Calculations on CH3 adsorbed on Mo(110) precovered with 6.2 I per nm² (1.12 nm² cell) with RPBE//rev-vdW-DF2 (remark: the same calculation in rev-vdW-DF2 missed its lab check on clean surfaces) yield an adsorption energy (negative if bound) of -1.17 eV and a change in adsorption energy from the clean surface (positive if weaker) of 0.87 eV. With RPBE-D3//r²SCAN+rVV10, we obtain for PH3 adsorbed on fluorinated bixbyite In2O3(111), with 10.1 F per nm² (coverage 0.56 per nm², intact) (remark: not checked against measurements; electrons probably enter the slab's conduction band, so it's sensitive to the cell and method; a lower structure may have been missed; one of several forms of this termination) an adsorption energy (negative if bound) of -0.61 eV. With RPBE//rev-vdW-DF2, we obtain for Si₃H₈ adsorbed on Ni-terminated δ-Ni₂Si(100) (axes b < a < c) precovered with 5.7 CO per nm² (surface cell area 1.05 nm²) (remark: the same calculation in rev-vdW-DF2 missed its lab check on clean surfaces; the layer rearranges into a higher form than its reference, and a lower one may exist; it may split as it lands) an adsorption energy (negative if bound) of -0.21 eV. Calculations on Al(N(CH3)2)3 adsorbed on Al/Ni-terminated NiAl(110) precovered with 3.0 CH2CHCH2 per nm² (surface cell area 1.64 nm²) with optB88-vdW//rev-vdW-DF2 (remark: the same calculation in rev-vdW-DF2 missed its lab check on clean surfaces; the layer rearranges into a higher form than its reference, and a lower one may exist) yield an adsorption energy (negative if bound) of -2.28 eV and a change in adsorption energy from the clean surface (positive if weaker) of 0.41 eV. With r²SCAN+rVV10, we obtain for SiH3(NMe2) adsorbed on GaAs(110), with one OH on each top Ga and one H on each top As (adsorbed as the whole molecule, 0.74 per square nanometre) (remark: not checked against measurements; the surface is metastable, as it has a lower form; a bond of the surface opens) an adsorption energy (negative if bound) of -0.75 eV. With rev-vdW-DF2//r²SCAN+rVV10, we obtain for InMe3 adsorbed on bare 4H-SiC(11-20) (adsorbed as the whole molecule, 0.93 per square nanometre) (remark: the same calculation in r2SCAN+rVV10 missed its lab check; partly dissociated, with a bond stretched by over 18%; at best metastable, as a reacted form is lower in r2SCAN+rVV10) an adsorption energy (negative if bound) of -2.72 eV. With RPBE//rev-vdW-DF2, we obtain for O₂* on PF₃-precovered Ru(0001), 2.9 PF₃ nm⁻² (surface cell area 1.02 nm²) (remark: the same calculation in rev-vdW-DF2 missed its lab check on clean surfaces; an adsorbed state may be short-lived) an adsorption energy (negative if bound) of -1.39 eV. Calculations on atomic Cl adsorbed on Ru/Si-terminated CsCl-type RuSi(110) precovered with 6.2 CO per nm² (surface cell area 0.97 nm²) with RPBE//rev-vdW-DF2 (remark: the same calculation in rev-vdW-DF2 missed its lab check on clean surfaces; the surface itself rearranges) yield an adsorption energy (negative if bound) of -2.47 eV and a change in adsorption energy from the clean surface (positive if weaker) of 0.05 eV. With HSE06-D3//r²SCAN+rVV10, we obtain for W(NtBu)2(NMe2)2 adsorbed on Ge(100)-(2×1), with one H on each dimer atom (coverage 0.39 per nm², intact) (remark: not checked against measurements) an adsorption energy (negative if bound) of -0.93 eV. Calculations on acetylacetone (enol) adsorbed on hydroxylated monoclinic ZrO2(001), with 7.5 bridging OH per nm² (adsorbed as the whole molecule, 0.93 per square nanometre) with ωB97M-V//r²SCAN+rVV10 (remark: not checked against measurements; at best metastable, as a reacted form is lower in r2SCAN+rVV10) yield an adsorption energy (negative if bound) of -1.18 eV. Calculations on hexafluorobutadiene adsorbed on bare β-Si3N4(0001) (adsorbed as the whole molecule, 0.67 per square nanometre) with HSE06-D3//r²SCAN+rVV10 (remark: not checked against measurements; the surface is metastable, as it has a lower form; at best metastable, as a reacted form is lower in r2SCAN+rVV10) yield an adsorption energy (negative if bound) of -2.98 eV. With RPBE//rev-vdW-DF2, we obtain for SiH₃CH₃ adsorbed on silicon-terminated RhSi(011) with the MnP structure (lattice axes b < a < c) and a precoverage of 12.6 Si per nm² (surface cell area 1.58 nm²) (remark: the same calculation in rev-vdW-DF2 missed its lab check on clean surfaces; the search may have missed a lower arrangement of the layer) an adsorption energy (negative if bound) of 0.17 eV. With rev-vdW-DF2, we obtain for SiH3CH3 adsorbed on Si-terminated NiSi2(111) precovered with 7.8 CO per nm² (1.15 nm² cell) (remark: this method missed its lab check on clean surfaces; an adsorbed state may be short-lived; the layer has a lower arrangement that the search missed; the layer is metastable) an adsorption energy (negative if bound) of -0.39 eV and a change in adsorption energy from the clean surface (positive if weaker) of -0.12 eV. Calculations on AlEt3 adsorbed on GaN(0001), with NH2 on three in four of the top Ga atoms and NH3 on the rest (adsorbed as the whole molecule, 0.95 per square nanometre) with ωB97M-V//r²SCAN+rVV10 (remark: not checked against measurements; the slab has an unscreened polarization field; counts from the monomer, though the vapour can be largely dimers) yield an adsorption energy (negative if bound) of -1.23 eV. With HSE06-D3//r²SCAN+rVV10, we obtain for AsH₃ on the (0001) face of hydroxylated hexagonal La₂O₃ with 10.0 OH/nm² (adsorbed as the whole molecule, 0.83 per square nanometre) (remark: not checked against measurements; one of several forms of this termination; the surface is metastable, as it has a lower form; a bond of the surface opens) an adsorption energy (negative if bound) of -0.52 eV. With rev-vdW-DF2, we obtain for adsorbed SiBr₃CH₃ on ZrSi₂(021) (axes c < a < b) with Si termination (remark: this method missed its lab check) an adsorption energy (negative if bound) of -0.51 eV and a formation energy (against CH4(g), SiH4(g), HBr(g) and H2(g)) of -2.76 eV.